Computed values

Within HSE06 on r2SCAN geometries, an H atom (of a hydroxyl; nearest O at 0.979 and 1.95 Å; its O has Zn at 2.01 Å (which has 5 O), In at 2.14 Å (5 O)) at an O vacancy holding two H (charge +2; as one H on metal and a hydroxyl; the missing O was bonded to 2 In and 1 Ga; nearest metals Ga at 1.8 Å, In at 2.4 Å, Zn at 2.9 Å, In at 3.0 Å and In at 3.7 Å) in non-crystalline InGaZnO4 formed by cooling at 270 kelvin per picosecond (remark: such values missed their lab check, which had only other elements; a learned potential made the glass) is found to have a ²H quadrupole coupling constant C_Q of 0.253 MHz and a η (EFG) of 0.05.

cyclo[C(CHCH2)CHCHCHCH] adsorbed on Rh(111) was studied in rev-vdW-DF2 (remark: this method missed its lab check), where its formation energy w.r.t. CH4(g) + H2(g) equals 5.01 eV.

PF3/Mo(110) (1.12 nm² cell) was studied in rev-vdW-DF2, where its work function of the adsorbate-covered surface at 3.6 per nm² equals 5.43 eV, its mean net charge per adsorbate from Bader analysis, coverage 3.6 per nm² equals -0.39 e, its work function of the adsorbate-covered surface at 4.5 per nm² equals 5.62 eV, its mean net charge per adsorbate from Bader analysis, coverage 4.5 per nm² equals -0.37 e, its work function of the adsorbate-covered surface at 5.3 per nm² equals 5.68 eV and its mean net charge per adsorbate from Bader analysis, coverage 5.3 per nm² equals -0.32 e.

GeCl2 adsorbed on the α-cristobalite SiO2 (101) surface (4.9 single silanols nm⁻²) (coverage 0.61 per nm², intact) was studied in HSE06-D3//r2SCAN+rVV10 (remark: the same calculation in r2SCAN+rVV10 missed its lab check), where its adsorption energy (negative if bound) equals -0.98 eV.

Within LAK + Landauer transport, a CsCl-type RuAl bicrystal with Cl-for-Ru substitution at its Σ5 (210)[001] symmetric tilt boundary (2.51 solute atoms per nm²) (remark: the same calculation in r2SCAN missed its lab check on pure metals' clean boundaries; the solute changed the boundary's structure; may not be converged) is found to have a ΔRA relative to the clean boundary of -0.040 fΩ m², an area-specific resistance of 1.91 fΩ m², a R̄ of 71.8 % and a Landauer conductance per unit area of 0.3753 ×10¹⁵ S/m².

N occupying the oxygen site in a-In2O3 (at an O site originally bonded to In at 2.15 Å, In at 2.17 Å, In at 2.20 Å, In at 2.33 Å, Fermi level at the conduction band minimum, against ½N2 and ½O2) was studied in DD-PBE0 (remark: a learned potential made the glass; not checked against measurements, and a related check on crystals missed; one site in one model), where its defect formation energy, q = +1 equals 5.50 eV and its defect formation energy, q = -1 equals 3.83 eV.

WSi2 in I4/mmm (C11b structure, in uniaxial strain normal to (110), lateral lattice held) was studied in r2SCAN, where its E_strain at tensile strain ε = 1.2% equals 2.9 meV/atom, its E_strain at tensile strain ε = 3% equals 17.5 meV/atom, its E_strain at tensile strain ε = 6% equals 64.7 meV/atom and its E_strain at tensile strain ε = 9% equals 134.0 meV/atom.

Within HSE06 on r2SCAN geometries, a Zn atom (bonded to 3 O; 3.19 Å from the defect) at interstitial H (charge +1; as a hydroxyl; nearest metals In at 2.5 Å, Ga at 2.7 Å, In at 2.7 Å, In at 2.8 Å and In at 3.1 Å) in amorphous In-Ga-Zn oxide (In:Ga:Zn = 2:1:1) (remark: such values missed their lab check; a learned potential made the glass) is found to have a QCC C_Q for Zn-67 of 57.1 MHz.

polar orthorhombic ZrO2 (space group 29) with cation-site Mg at 3.12% and compensating O vacancies on 1.56% of the O sublattice ((001) film at -3% biaxial strain, one quasi-random Zr31MgO63 cell, uniform polarization reversal with oxygen crossing the cation planes, through Pbcm) was studied in LDA (remark: not checked against measurements), where its reaction energy of polarization switching, E_final − E_initial, without dopant rearrangement equals -0.1 meV per formula unit and its spontaneous polarization Ps (half the switched charge along c) equals 65.4 μC/cm².

a free-standing (001) film of 6 cation layers cut from monoclinic (P21/c) ZrO2 (2×1 cell, bare) was studied in r2SCAN+rVV10 (remark: the same calculation in HSE06 missed its lab check; the k-mesh can miss a band edge), where its ionisation energy from the bulk band edge (mean of both faces) equals 8.30 eV.

Within r2SCAN, the Ru(0001)/TaN(111)/Ru(0001) junction with an 7-atomic-plane, Ta-terminated rock-salt TaN spacer between hcp Ru electrodes (listed from the bottom up, matched at 4:3:4 surface cells, strained by up to 0.3%, each crystal's close-packed rows turned from the last one's by 30° then 30°) (remark: an idealized interface) is found to have an interlayer distance from the underlying Ru to the TaN of 2.21 Å, a minimum Ru–N separation across the lower Ru/TaN interface of 3.63 Å and a minimum Ru–Ta separation across the lower Ru/TaN interface of 2.45 Å.

The reaction [C6H5N]H* + Hf(NMe2)4 → [C6H5N]Hf(NMe2)3* + HNMe2 (Hf(NMe2)4 = tetrakis(dimethylamido)hafnium) at a full inhibitor layer of aniline (bound by aniline → C6H6N* + ½ H2; 4.5 per nm²), less one molecule per cell, on bare TiN(100) (1.78 nm² cell, gas at 10 Pa) was studied in transition-state theory on r2SCAN+rVV10 (remark: not checked against measurements; from a constrained structure, not a true saddle; with estimated vibrations), where its log10 of the net turnover frequency in s⁻¹ at 150 °C, neglecting competing reactions equals -16.5, its log10 of the net turnover frequency in s⁻¹ at 250 °C, neglecting competing reactions equals -14.1 and its log10 of the net turnover frequency in s⁻¹ at 350 °C, neglecting competing reactions equals -12.9.

Within r2SCAN + transition-state theory with a kT/h prefactor, a dangling bond of Si3≡C• type near the Al2O3/4H-SiC(0001) interface (0.9 Å into the 4H-SiC from interface 2, the C face, (000-1), of 4H-SiC against Al2O3, total charge +1, reaction: among the atoms of C-H + H in a bond of the channel, a step that breaks C-Si, C-H and Al-H and forms C-H and C-Al) (remark: one path at one site in one model; a more direct path may be much lower; the reactants have a lower arrangement; the same calculation in HSE06 missed its lab check) is found to have an order of magnitude, log10(k/s⁻¹), of the forward rate with zero-point vibrational energy correction at 125 °C of -5.1 and an order of magnitude, log10(k/s⁻¹), of the forward rate with zero-point vibrational energy correction at 400 °C of 2.5.

electron-attachment-induced NCO loss from gas-phase Hf(NCO)4 giving Hf(NCO)3⁻ was studied in ωB97M-V//ωB97X-D3(BJ) (remark: not checked against measurements), where its thermodynamic threshold energy at 0 K equals 4.09 eV.

Within PBE0-D3(BJ)//ωB97X-D3(BJ), the gas-phase dissociative ionization e⁻ + B(O)Me → BMe⁺ + O + 2 e⁻ (remark: not checked against measurements) is found to have a thermodynamic threshold energy at 0 K of 17.80 eV.

Within rev-vdW-DF2, the reaction IrCp(CO)2* + H* → Ir(CO)2* + CpH* on Ir(211) (remark: this method puts whole depositions too far uphill; a pose with a barely broken bond is lower) is found to have a reaction energy with each species adsorbed separately of -0.50 eV.

I atom transfer from adsorbed Al(CH3)ClI to the Al-terminated Al3Ti(110) surface, leaving Al(CH3)Cl* was studied in optB88-vdW//rev-vdW-DF2 (remark: this method puts whole depositions too far uphill), where its reaction energy with each species adsorbed separately equals 0.06 eV.

Within PBEsol, Al self-diffusion along the coincidence interface of Al(111) with Al2-terminated α-Al2O3(0001) (matched at 3:1 surface cells, rotated by 30°, Al2O3 strained by 2.8% and 2.8%) (remark: the same calculation in r2SCAN missed its lab check; an idealized interface; the interface's composition is only metastable; a lower structure of the clean boundary exists) is found to have a diffusion barrier of the Al vacancy along [-101] of 0.45 eV, a diffusion barrier of the Al vacancy along [1-21] of 0.45 eV, an Em of the Al self-interstitial along [-101] of 0.45 eV and an Em of the Al self-interstitial along [1-21] of 0.45 eV.

the HfI/HfSi(210) adsorption system (Si-terminated surface, crystal axes chosen so that b < c < a) was studied in rev-vdW-DF2, where its net adsorbate charge (Bader partitioning of the electron density) equals 0.30 e, its adsorption-induced work function shift Δφ for a surface area of 1.07 nm² per adsorbate equals -0.28 eV and its top harmonic vibrational frequency of the adsorbed species equals 169 cm^-1.

Within r2SCAN, an In atom (bonded to 3 O and 1 H; to 4 O without the defect; 1.80 Å from the defect) at an O vacancy holding two H (charge +2; as one H on metal and a hydroxyl; the missing O was bonded to 1 In, 1 Ga and 2 Zn; nearest metals In at 2.0 Å, Zn at 2.2 Å, Zn at 2.4 Å, Ga at 2.6 Å and Zn at 3.5 Å) in a-In–Ga–Zn–O with cation ratio In:Ga:Zn = 1:1:2 (remark: such values missed their lab check, which had only other elements; a learned potential made the glass; includes a lasting rearrangement of the glass; the sign means little, as η is near 1) is found to have a QCC C_Q for In-115 of 112 MHz and a η (EFG) of 0.90.

Within r2SCAN, Ti-alloyed polar Pca2₁ ZrO2 with Ti on 6.25% of cation sites ((111) film at 0% biaxial strain, one quasi-random Zr30Ti2O64 cell, uniform polarization reversal with the polar and spacer layers swapping roles) (remark: not checked against measurements) is found to have a polarization reversal barrier of 33.9 meV per formula unit, a reaction energy of polarization switching, E_final − E_initial, without dopant rearrangement of 0.0 meV per formula unit and a spontaneous polarization Ps (half the switched charge along c) of 49.0 μC/cm².

Within ωB97M-V/SMD//B3LYP-D4, the aqueous cleavage of the Si-N bond of Si(NH2)2(OH)-NHSiH3 (a cluster model of silicon nitride) by H2SO4 (3 further explicit waters, etchant at 1 mol/L, its parts already together, associative path) (remark: this method missed its lab check; the change with temperature is unreliable; probably overstates the barrier, as another protonated group would leave first; ωB97M-V's Si-N barriers are far below those from measured etch rates) is found to have an effective activation Gibbs energy at 80 °C (maximum rise above the lowest preceding minimum, reactants included) of 39.2 kJ mol⁻¹, a decadic logarithm of the Eyring–Polanyi rate per bond in s⁻¹ at 80 °C with the pre-formed etchant complex at 1 mol dm⁻³ of 7.1, an effective activation Gibbs energy at 160 °C (maximum rise above the lowest preceding minimum, reactants included) of 40.5 kJ mol⁻¹ and a decadic logarithm of the Eyring–Polanyi rate per bond in s⁻¹ at 160 °C with the pre-formed etchant complex at 1 mol dm⁻³ of 8.1.

Within LAK ΔSCF on r2SCAN geometries, an O atom (neighbours Zn at 1.95 Å (which has 4 O), Ga at 1.97 Å (4 O), Zn at 2.00 Å (4 O), Ga at 2.01 Å (4 O); 2.06 Å from the defect) at an O vacancy (charge +2; the missing O was bonded to 1 Ga and 2 Zn; nearest metals Ga at 1.8 Å, Zn at 2.1 Å, Zn at 2.2 Å, Ga at 3.2 Å and Zn at 3.5 Å) in amorphous Ga-Zn oxide (Ga:Zn = 1:1) (remark: not checked against measurements; a learned potential made the glass; without the cell's charged background, about 0.2 eV higher per unit of positive charge) is found to have a ΔBE(O 1s) relative to the O mean in the defect-free film of 1.36 eV.

Within ωB97M-V/C-PCM//B3LYP-D4, H3O⁺-assisted hydrolytic cleavage of the Si–O linkage of Si(OH)3-OGe(OH)3 (a molecular model of SiGe oxide) in water (3 further explicit waters, etchant at 1 mol/L, associative path) (remark: this method missed its lab check; the change with temperature is unreliable; probably too high, as the hydronium must stay beside the bond) is found to have a log₁₀(k_TST/s⁻¹) per bond (80 °C, [etchant] = 1 M) of -2.7 and a log₁₀(k_TST/s⁻¹) per bond (160 °C, [etchant] = 1 M) of -2.0.

the gas-phase dissociative electron attachment e⁻ + SiMeEt → SiMe⁻ + C2H5 was studied in ωB97M-V//ωB97X-D3(BJ) (remark: not checked against measurements), where its thermodynamic threshold energy at 0 K equals 2.34 eV.

Within r2SCAN, an O atom (bonded to 3 In and 1 Zn; 3.06 Å from the defect) at an O vacancy holding one H (charge -1; as H on metal; the missing O was bonded to 2 In and 2 Ga; nearest metals In at 1.5 Å, Zn at 1.7 Å, In at 2.3 Å, Ga at 2.8 Å and Ga at 3.7 Å) in amorphous In-Ga-Zn oxide (In:Ga:Zn = 4:2:3) (remark: such values missed their lab check; a learned potential made the glass; metals trap two of the electrons, and in HSE06 such forms are almost never as stable as charge +1) is found to have a ¹⁷O quadrupole coupling constant (C_Q) of 2.02 MHz and a η (EFG) of 0.49.

a Pca2_1 HfO2 (001) slab in vacuum (6 cation layers) (polar axis c, 1×2 cell, with 2 × (OH⁻ added on the positive face and H⁺ added on the negative face) per 52 Å² cell) was studied in r2SCAN+rVV10 (remark: not checked against measurements), where its cation Bader charge averaged over cation layer 1 (layer 1 at the positive polar face) equals 2.61 e, its cation Bader charge averaged over cation layer 2 (layer 1 at the positive polar face) equals 2.65 e, its cation Bader charge averaged over cation layer 3 (layer 1 at the positive polar face) equals 2.66 e, its cation Bader charge averaged over cation layer 4 (layer 1 at the positive polar face) equals 2.66 e, its cation Bader charge averaged over cation layer 5 (layer 1 at the positive polar face) equals 2.66 e and its cation Bader charge averaged over cation layer 6 (layer 1 at the positive polar face) equals 2.61 e.

the gas-phase dissociative ionization e⁻ + SiPh(OMe)3 → Si(OMe)3⁺ + Ph + 2 e⁻ was studied in B2GP-PLYP-D3(BJ)//ωB97X-D3(BJ) (remark: not checked against measurements), where its thermodynamic threshold energy at 0 K equals 10.59 eV.

A surface Al atom (bonded to 3 O, and to C of the adsorbate; 0.6 Å above the adsorbate-free surface's top heavy atom; one of 2 alike) beside reacted AlMe3 (split into CH3Al (on O) and 2 × CH3 (on Al)) on clean α-Al2O3(0001) surface (coverage 0.73 per nm²) was studied in HSE06 ΔSCF on r2SCAN+rVV10 geometries (remark: its lab check passed, but had no case like this; other products may be lower), where its Al 2p3/2 core-level shift with respect to the substrate line equals -1.09 eV.

Within PBEsol + Boltzmann transport with a constant mean free path, Cu4Sc3Ge4 in Immm (r2SCAN structure, axes a < b < c) (remark: not checked against measurements) is found to have a transverse orbital magnetoresistance ratio averaged over three axes for field times mean free path of 100 T nm of 1.2 %, a transverse orbital magnetoresistance ratio averaged over three axes for field times mean free path of 1000 T nm of 34 %, an ordinary (orbital) longitudinal magnetoresistance averaged over three axes at a field–mean-free-path product of 100 T nm of 0.43 % and an ordinary (orbital) longitudinal magnetoresistance averaged over three axes at a field–mean-free-path product of 1000 T nm of 7.1 %.

An O atom (bonded to 1 In, 1 Ga and 2 Zn at 1.94 to 2.11 Å) in a-In–Ga–Zn–O with cation ratio In:Ga:Zn = 1:1:4 (defect-free, quenched sample 1) was studied in HSE06 on r2SCAN geometries (remark: such values missed their lab check; a learned potential made the glass), where its ¹⁷O quadrupole coupling constant (C_Q) equals 2.61 MHz.

wurtzite-type AlN with magnesium substituted on 16.7% and silicon on 16.7% of the cation sites (stress-free, one quasi-random Al32Mg8Si8N48 cell) was studied in r2SCAN+rVV10, where its vL along c at constant D equals 10.75 km/s.